Relaxed structures from a DFT study of Bi substituting for Cu at the Σ9 (221)[1-10] symmetric tilt grain boundary in fcc Cu; one Bi atom per 0.39 nm² of boundary, pulled along its normal at 0 K with the lateral lattice held, 80-site bicrystal 5.1 Å across at its narrowest with boundaries 12 Å apart

They can include metastable forms, forms that only their symmetry keeps from distorting, and reference structures, such as a clean host or a free molecule. Many lattices were held, and may come from another functional. Learned potentials proposed many of the starting structures, and made any amorphous part.

A periodic cell (2 Bi and 78 Cu atoms), relaxed in r2SCAN with the lattice held, which leaves a compressive stress of 5.0 GPa along z:
80
Lattice="5.0669 0 0 2.5334 7.6003 0 0 0 24.3946" pbc="T T T"
Cu 2.575 0.542 0.584
Cu 4.99 0.543 0.588
Bi 1.251 2.821 0.631
Cu 3.786 2.85 1.091
Cu 2.554 5.165 1.591
Cu 5.041 5.166 1.592
Cu 3.792 7.129 2.366
Cu 6.322 7.106 2.383
Cu 2.537 1.632 2.901
Cu 5.046 1.633 2.903
Cu 3.794 3.809 3.396
Cu 6.33 3.807 3.403
Cu 2.527 5.873 4.062
Cu 5.06 5.872 4.062
Cu 1.263 0.408 4.671
Cu 3.794 0.405 4.682
Cu 2.53 2.535 5.193
Cu 5.065 2.536 5.195
Cu 3.798 4.64 5.791
Cu 6.329 4.64 5.793
Cu 2.532 6.755 6.408
Cu 5.063 6.755 6.41
Cu 1.263 1.259 7.006
Cu 3.797 1.26 7.008
Cu 2.533 3.39 7.519
Cu 5.064 3.387 7.53
Cu 3.801 5.524 8.139
Cu 6.333 5.523 8.139
Cu 2.531 7.589 8.798
Cu 5.066 7.586 8.805
Cu 1.281 2.163 9.297
Cu 3.79 2.165 9.299
Cu 2.538 4.291 9.817
Cu 5.069 4.268 9.834
Cu 3.82 6.23 10.61
Cu 6.306 6.232 10.611
Cu 2.541 0.947 11.109
Bi 5.075 0.978 11.569
Cu 1.337 3.256 11.613
Cu 3.751 3.257 11.617
Cu 5.051 6.644 12.73
Cu 2.512 6.411 12.799
Cu 3.813 4.612 13.47
Cu 6.274 4.611 13.465
Cu 2.522 2.461 13.747
Cu 5.053 2.513 13.87
Cu 1.249 0.382 14.416
Cu 3.792 0.383 14.414
Cu 5.052 5.934 15.13
Cu 2.521 5.903 15.164
Cu 1.263 3.744 15.687
Cu 3.788 3.744 15.69
Cu 2.525 1.65 16.171
Cu 5.058 1.645 16.207
Cu 6.326 7.194 16.847
Cu 3.793 7.193 16.856
Cu 2.531 5.05 17.437
Cu 5.062 5.056 17.421
Cu 1.268 2.928 17.993
Cu 3.796 2.929 18
Cu 2.535 0.874 18.594
Cu 5.062 0.875 18.601
Cu 3.802 6.347 19.174
Cu 6.333 6.353 19.157
Cu 2.538 4.209 19.747
Cu 5.071 4.21 19.739
Cu 1.273 2.158 20.388
Cu 3.805 2.153 20.424
Cu 2.542 0.059 20.904
Cu 5.067 0.058 20.907
Cu 6.343 5.499 21.43
Cu 3.811 5.468 21.464
Cu 2.538 3.419 22.181
Cu 5.081 3.42 22.179
Cu 1.277 1.288 22.725
Cu 3.807 1.341 22.848
Cu 2.59 6.791 23.128
Cu 5.05 6.79 23.124
Cu 6.351 4.991 23.797
Cu 3.811 4.758 23.865

A periodic cell (2 Bi and 78 Cu atoms), relaxed in r2SCAN with the lattice held, which leaves a tensile stress of 4.5 GPa along z:
80
Lattice="5.0669 0 0 2.5334 7.6003 0 0 0 25.8583" pbc="T T T"
Cu 4.441 7.335 0.42
Cu 6.944 7.339 0.419
Bi 5.687 2.3 0.516
Cu 3.156 3.32 1.326
Cu 1.885 5.378 1.904
Cu 4.432 5.374 1.906
Cu 3.161 7.5 2.589
Cu 5.693 7.496 2.579
Cu 1.906 2.029 3.156
Cu 4.42 2.028 3.153
Cu 3.162 4.139 3.744
Cu 5.698 4.135 3.751
Cu 4.433 6.24 4.364
Cu 6.962 6.241 4.367
Cu 0.634 0.783 4.971
Cu 3.167 0.782 4.974
Cu 1.899 2.893 5.583
Cu 4.437 2.896 5.576
Cu 3.17 5.011 6.191
Cu 5.701 5.013 6.192
Cu 4.439 7.136 6.781
Cu 6.972 7.137 6.774
Cu 0.637 1.647 7.416
Cu 3.175 1.648 7.415
Cu 1.907 3.765 7.999
Cu 4.439 3.76 8.007
Cu 3.173 5.904 8.6
Cu 5.711 5.9 8.599
Cu 1.91 0.413 9.229
Cu 4.442 0.405 9.221
Cu 3.182 2.54 9.85
Cu 5.705 2.537 9.852
Cu 1.911 4.661 10.399
Cu 4.443 4.65 10.4
Cu 3.201 6.713 11.035
Cu 5.69 6.712 11.034
Cu 1.913 1.322 11.62
Cu 3.15 3.609 12.277
Cu 5.735 3.617 12.277
Bi 4.448 1.066 12.636
Cu 3.199 6.304 13.531
Cu 5.686 6.308 13.53
Cu 1.908 4.33 14.306
Cu 4.442 4.334 14.301
Cu 3.156 2.249 14.85
Cu 5.721 2.251 14.859
Cu 1.904 0.098 15.366
Cu 4.438 0.094 15.386
Cu 3.173 5.633 16.055
Cu 5.701 5.633 16.053
Cu 1.905 3.5 16.676
Cu 4.434 3.504 16.689
Cu 0.637 1.372 17.228
Cu 3.167 1.372 17.226
Cu 4.434 6.89 17.869
Cu 6.968 6.892 17.867
Cu 3.164 4.78 18.473
Cu 5.701 4.776 18.466
Cu 1.898 2.655 19.074
Cu 4.43 2.654 19.075
Cu 0.63 0.576 19.687
Cu 3.162 0.576 19.69
Cu 4.43 6.049 20.273
Cu 6.959 6.052 20.281
Cu 3.161 3.93 20.875
Cu 5.692 3.931 20.878
Cu 1.892 1.864 21.555
Cu 4.427 1.864 21.555
Cu 3.16 7.333 22.06
Cu 5.69 7.341 22.076
Cu 1.894 5.172 22.671
Cu 4.423 5.174 22.67
Cu 3.159 3.126 23.413
Cu 5.692 3.14 23.411
Cu 4.421 0.992 23.946
Cu 1.894 0.993 23.95
Cu 3.157 6.466 24.38
Cu 5.692 6.457 24.381
Cu 1.918 4.519 25.266
Cu 4.397 4.522 25.264

A periodic cell (2 Bi and 78 Cu atoms), relaxed in r2SCAN with the lattice held, which leaves a tensile stress of 8.5 GPa along z:
80
Lattice="5.0669 0 0 2.5334 7.6003 0 0 0 26.5901" pbc="T T T"
Cu 4.439 7.202 0.399
Cu 6.953 7.204 0.399
Bi 5.689 2.229 0.542
Cu 3.157 3.327 1.398
Cu 1.885 5.37 2.021
Cu 4.434 5.366 2.021
Cu 3.161 7.532 2.631
Cu 5.695 7.524 2.619
Cu 1.902 2.068 3.269
Cu 4.423 2.067 3.265
Cu 3.161 4.169 3.879
Cu 5.697 4.173 3.912
Cu 4.431 6.301 4.476
Cu 6.963 6.303 4.479
Cu 0.632 0.837 5.095
Cu 3.166 0.836 5.098
Cu 4.434 2.948 5.747
Cu 1.897 2.944 5.756
Cu 3.168 5.087 6.346
Cu 5.699 5.092 6.351
Cu 4.435 7.218 6.947
Cu 6.968 7.217 6.939
Cu 0.633 1.718 7.618
Cu 3.171 1.718 7.616
Cu 1.903 3.86 8.187
Cu 4.436 3.854 8.195
Cu 3.171 6.013 8.801
Cu 5.707 6.008 8.802
Cu 1.906 0.508 9.489
Cu 4.438 0.496 9.468
Cu 3.181 2.654 10.067
Cu 5.7 2.652 10.071
Cu 1.91 4.774 10.613
Cu 4.441 4.772 10.612
Cu 3.195 6.824 11.346
Cu 5.689 6.821 11.348
Cu 1.913 1.509 11.875
Cu 3.159 3.852 12.573
Cu 5.727 3.867 12.574
Bi 4.449 1.135 13.049
Cu 3.187 6.258 13.932
Cu 5.7 6.263 13.937
Cu 1.91 4.251 14.743
Cu 4.443 4.274 14.742
Cu 3.167 2.186 15.388
Cu 5.716 2.188 15.393
Cu 4.441 0.026 15.848
Cu 1.906 0.027 15.858
Cu 3.174 5.566 16.534
Cu 5.705 5.565 16.533
Cu 1.907 3.447 17.191
Cu 4.437 3.454 17.208
Cu 0.639 1.304 17.762
Cu 3.17 1.305 17.761
Cu 4.438 6.818 18.4
Cu 6.971 6.82 18.389
Cu 3.167 4.716 19.015
Cu 5.706 4.712 19.01
Cu 1.901 2.59 19.63
Cu 4.435 2.59 19.631
Cu 0.635 0.505 20.256
Cu 3.168 0.507 20.261
Cu 4.436 5.98 20.849
Cu 6.965 5.984 20.854
Cu 3.167 3.863 21.458
Cu 5.698 3.864 21.464
Cu 1.898 1.798 22.161
Cu 4.434 1.798 22.162
Cu 3.166 7.259 22.667
Cu 5.697 7.267 22.686
Cu 1.899 5.102 23.286
Cu 4.429 5.102 23.287
Cu 3.165 3.062 24.05
Cu 5.697 3.075 24.063
Cu 1.897 0.918 24.582
Cu 4.431 0.917 24.58
Cu 3.162 6.389 25.027
Cu 5.696 6.384 25.031
Cu 1.922 4.458 25.979
Cu 4.4 4.459 25.978

A periodic cell (2 Bi and 78 Cu atoms), relaxed in r2SCAN with the lattice held, which leaves a tensile stress of 10.7 GPa along z:
80
Lattice="5.0669 0 0 2.5334 7.6003 0 0 0 27.3219" pbc="T T T"
Bi 5.697 2.166 0.504
Cu 4.437 7.01 0.459
Cu 6.964 7.006 0.458
Cu 3.162 3.139 1.411
Cu 1.885 5.156 2.093
Cu 4.438 5.155 2.091
Cu 3.163 7.301 2.703
Cu 5.696 7.294 2.699
Cu 1.903 1.828 3.327
Cu 4.42 1.829 3.324
Cu 3.16 3.927 3.944
Cu 5.694 3.931 3.985
Cu 4.428 6.047 4.575
Cu 6.961 6.05 4.576
Cu 0.627 0.583 5.18
Cu 3.162 0.58 5.186
Cu 1.894 2.695 5.835
Cu 4.429 2.697 5.83
Cu 3.163 4.815 6.459
Cu 5.696 4.82 6.465
Cu 4.429 6.937 7.063
Cu 6.963 6.936 7.062
Cu 0.628 1.449 7.692
Cu 3.166 1.449 7.691
Cu 1.9 3.579 8.323
Cu 4.432 3.573 8.327
Cu 3.166 5.705 8.956
Cu 5.701 5.7 8.955
Cu 1.9 0.217 9.577
Cu 4.434 0.212 9.567
Cu 3.169 2.338 10.164
Cu 5.701 2.337 10.165
Cu 1.903 4.436 10.831
Cu 4.436 4.452 10.823
Cu 3.161 6.575 11.47
Cu 5.708 6.573 11.464
Cu 1.905 1.082 11.986
Cu 3.178 4.626 13.047
Cu 5.709 4.633 13.048
Bi 4.441 1.313 13.232
Cu 3.189 6.669 14.557
Cu 5.716 6.667 14.567
Cu 1.915 4.554 15.261
Cu 4.448 4.567 15.259
Cu 3.187 2.446 15.889
Cu 5.71 2.448 15.894
Cu 4.451 0.319 16.44
Cu 1.915 0.32 16.466
Cu 3.186 5.826 17.109
Cu 5.713 5.825 17.112
Cu 1.917 3.684 17.72
Cu 4.448 3.689 17.742
Cu 0.65 1.549 18.342
Cu 3.183 1.55 18.342
Cu 4.449 7.052 19.011
Cu 6.984 7.055 18.991
Cu 3.179 4.922 19.588
Cu 5.717 4.918 19.585
Cu 1.912 2.791 20.212
Cu 4.446 2.792 20.215
Cu 0.645 0.708 20.889
Cu 3.18 0.707 20.891
Cu 4.446 6.156 21.46
Cu 6.975 6.16 21.458
Cu 3.176 4.024 22.059
Cu 5.707 4.024 22.069
Cu 1.908 1.963 22.812
Cu 4.442 1.963 22.815
Cu 3.174 7.392 23.309
Cu 5.706 7.401 23.331
Cu 1.907 5.221 23.912
Cu 4.437 5.22 23.916
Cu 3.173 3.192 24.74
Cu 5.705 3.201 24.76
Cu 1.902 1.009 25.226
Cu 4.438 1.009 25.224
Cu 3.168 6.46 25.7
Cu 5.702 6.458 25.704
Cu 1.923 4.517 26.73
Cu 4.412 4.515 26.731

A periodic cell (2 Bi and 78 Cu atoms), relaxed in r2SCAN with the lattice held, which leaves a tensile stress of 10.8 GPa along z:
80
Lattice="5.0669 0 0 2.5334 7.6003 0 0 0 27.6879" pbc="T T T"
Bi 5.713 2.16 0.481
Cu 4.441 6.998 0.468
Cu 6.969 6.992 0.469
Cu 3.176 3.117 1.41
Cu 1.897 5.134 2.096
Cu 4.449 5.133 2.091
Cu 3.172 7.273 2.714
Cu 5.705 7.267 2.71
Cu 1.913 1.8 3.332
Cu 4.43 1.8 3.328
Cu 3.171 3.903 3.939
Cu 5.705 3.908 3.98
Cu 4.437 6.018 4.587
Cu 6.971 6.022 4.592
Cu 3.172 0.549 5.199
Cu 0.636 0.552 5.193
Cu 1.902 2.674 5.831
Cu 4.437 2.677 5.822
Cu 3.169 4.787 6.47
Cu 5.703 4.791 6.477
Cu 4.435 6.899 7.083
Cu 6.969 6.9 7.095
Cu 0.632 1.433 7.68
Cu 3.17 1.433 7.679
Cu 1.902 3.558 8.336
Cu 4.434 3.552 8.33
Cu 5.701 5.647 9.004
Cu 3.168 5.651 9.004
Cu 1.9 0.2 9.539
Cu 4.434 0.201 9.553
Cu 3.172 2.338 10.154
Cu 5.694 2.338 10.152
Cu 1.9 4.389 10.975
Cu 4.431 4.42 10.953
Cu 3.157 6.56 11.438
Cu 5.706 6.557 11.433
Cu 1.898 1.089 11.917
Bi 4.429 1.037 13.075
Cu 3.172 4.844 13.251
Cu 5.7 4.848 13.254
Cu 3.168 6.706 14.981
Cu 5.72 6.704 14.988
Cu 1.908 4.552 15.515
Cu 4.441 4.571 15.519
Cu 3.177 2.477 16.267
Cu 5.705 2.479 16.27
Cu 1.907 0.354 16.842
Cu 4.444 0.359 16.829
Cu 3.178 5.833 17.434
Cu 5.707 5.831 17.438
Cu 1.91 3.717 18.07
Cu 4.442 3.716 18.082
Cu 0.644 1.578 18.715
Cu 3.177 1.579 18.715
Cu 6.978 7.065 19.337
Cu 4.443 7.063 19.352
Cu 3.175 4.938 19.936
Cu 5.711 4.934 19.935
Cu 1.909 2.815 20.575
Cu 4.443 2.815 20.58
Cu 0.642 0.719 21.238
Cu 3.177 0.719 21.239
Cu 4.444 6.17 21.811
Cu 6.973 6.173 21.809
Cu 3.175 4.043 22.424
Cu 5.707 4.043 22.435
Cu 1.908 1.973 23.158
Cu 4.442 1.973 23.164
Cu 3.175 7.404 23.663
Cu 5.706 7.412 23.685
Cu 1.908 5.24 24.276
Cu 4.438 5.237 24.282
Cu 3.174 3.202 25.088
Cu 5.708 3.209 25.107
Cu 1.904 1.022 25.575
Cu 4.44 1.021 25.575
Cu 3.171 6.478 26.066
Cu 5.705 6.475 26.069
Cu 1.928 4.522 27.08
Cu 4.417 4.517 27.076

A periodic cell (2 Bi and 78 Cu atoms), relaxed in r2SCAN with the lattice held, which leaves a tensile stress of 10.8 GPa along z:
80
Lattice="5.0669 0 0 2.5334 7.6003 0 0 0 27.8708" pbc="T T T"
Bi 5.715 2.158 0.46
Cu 4.439 6.97 0.477
Cu 6.968 6.966 0.479
Cu 3.178 3.083 1.413
Cu 1.9 5.101 2.1
Cu 4.452 5.1 2.094
Cu 3.173 7.238 2.72
Cu 5.706 7.232 2.717
Cu 1.915 1.763 3.336
Cu 4.432 1.763 3.331
Cu 3.173 3.866 3.941
Cu 5.707 3.871 3.979
Cu 4.44 5.979 4.592
Cu 6.973 5.984 4.597
Cu 0.639 0.512 5.198
Cu 3.175 0.51 5.205
Cu 1.907 2.636 5.831
Cu 4.442 2.639 5.821
Cu 3.174 4.748 6.473
Cu 5.708 4.75 6.48
Cu 4.44 6.855 7.09
Cu 6.974 6.856 7.106
Cu 0.638 1.395 7.678
Cu 3.176 1.395 7.677
Cu 1.908 3.517 8.337
Cu 4.439 3.511 8.329
Cu 3.175 5.597 9.019
Cu 5.706 5.595 9.018
Cu 1.906 0.162 9.528
Cu 4.44 0.165 9.55
Cu 3.177 2.31 10.155
Cu 5.698 2.311 10.154
Cu 1.906 4.338 11.044
Cu 4.436 4.372 11.009
Cu 3.164 6.512 11.422
Cu 5.706 6.508 11.417
Cu 1.901 1.053 11.898
Bi 4.431 0.899 13.043
Cu 3.181 4.938 13.356
Cu 5.707 4.942 13.359
Cu 3.165 6.731 15.164
Cu 5.723 6.731 15.168
Cu 1.909 4.577 15.644
Cu 4.443 4.596 15.651
Cu 3.177 2.517 16.452
Cu 5.708 2.519 16.454
Cu 1.908 0.386 17.012
Cu 4.443 0.393 17.005
Cu 3.177 5.858 17.596
Cu 5.707 5.857 17.6
Cu 1.909 3.753 18.245
Cu 4.441 3.751 18.253
Cu 0.642 1.608 18.89
Cu 3.174 1.61 18.89
Cu 4.44 7.09 19.518
Cu 6.975 7.092 19.505
Cu 3.172 4.968 20.109
Cu 5.707 4.964 20.108
Cu 1.905 2.844 20.747
Cu 4.44 2.843 20.752
Cu 0.638 0.745 21.408
Cu 3.173 0.744 21.41
Cu 4.44 6.196 21.983
Cu 6.969 6.198 21.98
Cu 3.171 4.069 22.597
Cu 5.704 4.068 22.61
Cu 1.904 1.996 23.328
Cu 4.438 1.996 23.334
Cu 3.171 7.425 23.836
Cu 5.703 7.434 23.858
Cu 1.906 5.262 24.45
Cu 4.435 5.26 24.456
Cu 3.172 3.222 25.26
Cu 5.705 3.229 25.282
Cu 1.901 1.041 25.743
Cu 4.437 1.04 25.743
Cu 3.169 6.495 26.245
Cu 5.703 6.493 26.247
Cu 1.926 4.529 27.257
Cu 4.416 4.525 27.251

A periodic cell (2 Bi and 78 Cu atoms), relaxed in PBEsol with the lattice held, which leaves a compressive stress of 4.9 GPa along z:
80
Lattice="5.0476 0 0 2.5238 7.5715 0 0 0 24.3021" pbc="T T T"
Cu 2.554 0.536 0.583
Cu 4.967 0.535 0.587
Bi 1.236 2.81 0.618
Cu 3.762 2.83 1.061
Cu 2.542 5.15 1.575
Cu 5.021 5.154 1.576
Cu 3.773 7.106 2.358
Cu 6.294 7.082 2.375
Cu 2.522 1.632 2.881
Cu 5.022 1.634 2.883
Cu 3.777 3.796 3.365
Cu 6.303 3.796 3.379
Cu 2.515 5.852 4.043
Cu 5.037 5.851 4.044
Cu 1.255 0.413 4.649
Cu 3.777 0.409 4.661
Cu 2.518 2.531 5.167
Cu 5.043 2.531 5.17
Cu 3.781 4.625 5.764
Cu 6.302 4.626 5.768
Cu 2.52 6.734 6.379
Cu 5.041 6.736 6.384
Cu 1.256 1.258 6.977
Cu 3.781 1.258 6.98
Cu 2.521 3.381 7.486
Cu 5.043 3.377 7.497
Cu 3.785 5.51 8.104
Cu 6.307 5.509 8.104
Cu 5.046 7.564 8.782
Cu 7.567 7.565 8.768
Cu 1.274 2.155 9.263
Cu 3.774 2.158 9.266
Cu 2.527 4.278 9.772
Cu 5.049 4.254 9.789
Cu 3.805 6.208 10.571
Cu 6.284 6.209 10.572
Cu 2.53 0.961 11.086
Bi 5.055 0.979 11.528
Cu 1.327 3.252 11.56
Cu 3.741 3.255 11.564
Cu 2.507 6.385 12.741
Cu 5.036 6.623 12.677
Cu 3.804 4.596 13.417
Cu 6.254 4.595 13.411
Cu 2.516 2.443 13.67
Cu 5.038 2.506 13.811
Cu 1.247 0.382 14.348
Cu 3.783 0.383 14.347
Cu 2.515 5.881 15.101
Cu 5.037 5.913 15.07
Cu 1.264 3.73 15.623
Cu 3.777 3.729 15.627
Cu 2.52 1.643 16.101
Cu 5.043 1.639 16.14
Cu 3.782 7.167 16.785
Cu 6.306 7.167 16.777
Cu 2.526 5.031 17.368
Cu 5.047 5.036 17.352
Cu 1.268 2.918 17.922
Cu 3.786 2.918 17.93
Cu 2.529 0.871 18.519
Cu 5.047 0.872 18.527
Cu 3.792 6.324 19.097
Cu 6.313 6.329 19.081
Cu 2.534 4.193 19.672
Cu 5.057 4.194 19.664
Cu 1.272 2.15 20.309
Cu 3.795 2.146 20.348
Cu 2.538 0.06 20.822
Cu 5.051 0.06 20.826
Cu 6.325 5.479 21.348
Cu 3.803 5.448 21.379
Cu 2.531 3.406 22.103
Cu 5.068 3.408 22.1
Cu 1.276 1.283 22.638
Cu 3.796 1.346 22.779
Cu 2.589 6.766 23.038
Cu 5.039 6.765 23.032
Cu 6.334 4.976 23.709
Cu 3.802 4.738 23.772

A periodic cell (2 Bi and 78 Cu atoms), relaxed in PBEsol with the lattice held, which leaves a compressive stress of 0.1 GPa along z:
80
Lattice="5.0476 0 0 2.5238 7.5715 0 0 0 25.0311" pbc="T T T"
Cu 4.383 0.046 0.539
Cu 1.916 0.055 0.539
Bi 5.667 2.521 0.501
Cu 3.143 3.138 1.127
Cu 4.405 5.215 1.749
Cu 1.88 5.215 1.752
Cu 3.147 7.179 2.548
Cu 5.669 7.169 2.555
Cu 1.904 1.712 2.933
Cu 4.389 1.712 2.935
Cu 3.146 3.831 3.523
Cu 5.671 3.818 3.502
Cu 4.41 5.877 4.22
Cu 6.931 5.881 4.224
Cu 0.626 0.467 4.807
Cu 3.147 0.463 4.817
Cu 1.884 2.548 5.325
Cu 4.412 2.549 5.327
Cu 3.149 4.627 5.958
Cu 5.671 4.625 5.954
Cu 4.411 6.749 6.556
Cu 6.936 6.751 6.56
Cu 0.623 1.255 7.19
Cu 3.151 1.256 7.191
Cu 1.888 3.341 7.697
Cu 4.41 3.337 7.708
Cu 3.15 5.499 8.293
Cu 5.677 5.495 8.29
Cu 4.414 7.545 8.992
Cu 6.936 7.557 9.013
Cu 3.132 2.094 9.583
Cu 5.695 2.093 9.582
Cu 1.892 4.208 9.959
Cu 4.414 4.197 9.965
Cu 3.156 6.16 10.763
Cu 5.679 6.158 10.764
Cu 1.892 0.667 11.39
Bi 4.415 1.267 12.013
Cu 3.124 3.736 11.969
Cu 5.705 3.731 11.969
Cu 3.184 6.694 13.137
Cu 5.641 6.697 13.136
Cu 1.889 4.7 13.817
Cu 4.414 4.674 13.81
Cu 3.137 2.563 14.268
Cu 5.684 2.564 14.274
Cu 4.411 0.445 14.892
Cu 1.887 0.464 14.863
Cu 3.154 5.943 15.546
Cu 5.669 5.945 15.544
Cu 1.888 3.793 16.106
Cu 4.408 3.796 16.115
Cu 0.625 1.689 16.66
Cu 3.149 1.69 16.66
Cu 4.411 7.181 17.304
Cu 6.935 7.176 17.308
Cu 3.148 5.054 17.885
Cu 5.674 5.053 17.877
Cu 1.888 2.934 18.465
Cu 4.411 2.932 18.466
Cu 0.626 0.857 19.077
Cu 3.149 0.855 19.077
Cu 4.412 6.306 19.657
Cu 6.933 6.307 19.665
Cu 3.15 4.179 20.238
Cu 5.673 4.184 20.234
Cu 1.888 2.1 20.884
Cu 4.412 2.1 20.885
Cu 3.151 7.564 21.427
Cu 5.672 7.567 21.436
Cu 1.892 5.414 21.999
Cu 4.407 5.416 21.996
Cu 3.15 3.325 22.682
Cu 5.674 3.345 22.653
Cu 1.899 1.226 23.272
Cu 4.4 1.225 23.269
Cu 3.149 6.685 23.73
Cu 5.672 6.661 23.723
Cu 1.919 4.667 24.412
Cu 4.378 4.667 24.407

A periodic cell (2 Bi and 78 Cu atoms), relaxed in PBEsol with the lattice held, which leaves a tensile stress of 4.6 GPa along z:
80
Lattice="5.0476 0 0 2.5238 7.5715 0 0 0 25.7602" pbc="T T T"
Bi 5.662 2.333 0.502
Cu 4.418 7.286 0.497
Cu 6.917 7.282 0.498
Cu 3.138 3.121 1.233
Cu 1.869 5.146 1.881
Cu 4.41 5.145 1.879
Cu 3.142 7.183 2.614
Cu 5.666 7.183 2.612
Cu 1.894 1.72 3.079
Cu 4.391 1.722 3.078
Cu 3.143 3.817 3.68
Cu 5.667 3.809 3.681
Cu 4.408 5.884 4.349
Cu 6.928 5.887 4.352
Cu 0.623 0.454 4.939
Cu 3.146 0.451 4.946
Cu 1.882 2.54 5.511
Cu 4.41 2.541 5.51
Cu 3.147 4.626 6.14
Cu 5.67 4.626 6.139
Cu 4.41 6.74 6.734
Cu 6.935 6.739 6.734
Cu 0.624 1.252 7.365
Cu 3.151 1.253 7.364
Cu 1.888 3.342 7.927
Cu 4.41 3.339 7.933
Cu 3.15 5.482 8.524
Cu 5.677 5.479 8.521
Cu 4.414 7.548 9.196
Cu 6.938 7.556 9.194
Cu 3.139 2.074 9.797
Cu 5.69 2.072 9.798
Cu 1.893 4.183 10.259
Cu 4.415 4.183 10.258
Cu 3.148 6.218 10.997
Cu 5.688 6.217 10.995
Cu 1.896 0.671 11.641
Bi 4.419 1.452 12.371
Cu 3.139 4.067 12.373
Cu 5.688 4.072 12.372
Cu 3.176 6.726 13.458
Cu 5.653 6.726 13.455
Cu 1.89 4.767 14.333
Cu 4.415 4.754 14.332
Cu 3.143 2.623 14.724
Cu 5.681 2.624 14.73
Cu 1.888 0.487 15.275
Cu 4.412 0.475 15.293
Cu 3.154 6.011 16.045
Cu 5.671 6.012 16.045
Cu 1.889 3.821 16.609
Cu 4.41 3.827 16.623
Cu 0.626 1.694 17.132
Cu 3.149 1.695 17.132
Cu 4.411 7.209 17.843
Cu 6.936 7.206 17.839
Cu 3.146 5.068 18.412
Cu 5.674 5.066 18.406
Cu 1.885 2.926 18.986
Cu 4.409 2.925 18.987
Cu 0.623 0.864 19.645
Cu 3.148 0.863 19.646
Cu 4.411 6.292 20.219
Cu 6.931 6.294 20.225
Cu 3.147 4.151 20.789
Cu 5.669 4.154 20.792
Cu 1.885 2.094 21.5
Cu 4.408 2.096 21.501
Cu 3.148 7.534 22.007
Cu 5.668 7.539 22.022
Cu 1.886 5.347 22.585
Cu 4.403 5.348 22.585
Cu 5.669 3.314 23.341
Cu 3.145 3.302 23.359
Cu 1.89 1.165 23.908
Cu 4.399 1.164 23.902
Cu 3.143 6.605 24.297
Cu 5.667 6.592 24.296
Cu 1.904 4.635 25.18
Cu 4.381 4.635 25.177

A periodic cell (2 Bi and 78 Cu atoms), relaxed in PBEsol with the lattice held, which leaves a tensile stress of 8.8 GPa along z:
80
Lattice="5.0476 0 0 2.5238 7.5715 0 0 0 26.4893" pbc="T T T"
Bi 5.658 2.211 0.508
Cu 4.409 7.073 0.495
Cu 6.921 7.067 0.497
Cu 3.135 3.056 1.332
Cu 1.866 5.066 1.996
Cu 4.413 5.064 1.992
Cu 3.141 7.153 2.677
Cu 5.664 7.154 2.672
Cu 1.888 1.697 3.213
Cu 4.394 1.699 3.212
Cu 3.142 3.786 3.825
Cu 5.666 3.783 3.848
Cu 4.406 5.87 4.478
Cu 6.928 5.873 4.481
Cu 0.621 0.434 5.073
Cu 3.145 0.43 5.078
Cu 1.883 2.527 5.69
Cu 4.409 2.527 5.688
Cu 3.148 4.619 6.321
Cu 5.671 4.622 6.323
Cu 4.41 6.733 6.911
Cu 6.935 6.731 6.909
Cu 0.625 1.254 7.546
Cu 3.151 1.255 7.543
Cu 4.414 3.347 8.159
Cu 1.89 3.351 8.155
Cu 3.151 5.482 8.754
Cu 5.678 5.479 8.752
Cu 4.415 7.567 9.406
Cu 6.939 7.569 9.385
Cu 3.146 2.083 10.02
Cu 5.688 2.082 10.021
Cu 1.894 4.197 10.56
Cu 4.416 4.198 10.556
Cu 3.146 6.287 11.241
Cu 5.692 6.286 11.236
Cu 1.898 0.724 11.899
Bi 4.424 1.568 12.724
Cu 3.149 4.278 12.736
Cu 5.685 4.285 12.735
Cu 3.177 6.766 13.795
Cu 5.66 6.767 13.793
Cu 1.893 4.816 14.782
Cu 4.418 4.807 14.784
Cu 3.151 2.659 15.197
Cu 5.681 2.659 15.202
Cu 1.891 0.494 15.705
Cu 4.416 0.485 15.708
Cu 3.157 6.042 16.54
Cu 5.676 6.042 16.542
Cu 1.891 3.843 17.094
Cu 4.413 3.85 17.113
Cu 0.628 1.692 17.61
Cu 3.152 1.693 17.61
Cu 4.414 7.22 18.381
Cu 6.939 7.219 18.373
Cu 3.149 5.072 18.938
Cu 5.676 5.068 18.934
Cu 1.887 2.916 19.501
Cu 4.411 2.915 19.501
Cu 0.625 0.865 20.219
Cu 3.149 0.864 20.22
Cu 4.411 6.28 20.785
Cu 6.931 6.283 20.788
Cu 3.146 4.131 21.341
Cu 5.668 4.132 21.347
Cu 1.884 2.086 22.11
Cu 4.408 2.088 22.113
Cu 3.146 7.502 22.61
Cu 5.668 7.509 22.626
Cu 1.884 5.309 23.18
Cu 4.403 5.31 23.181
Cu 3.145 3.286 24.016
Cu 5.668 3.294 24.013
Cu 1.885 1.121 24.525
Cu 4.402 1.121 24.519
Cu 3.141 6.543 24.938
Cu 5.666 6.535 24.939
Cu 1.899 4.584 25.927
Cu 4.382 4.584 25.925
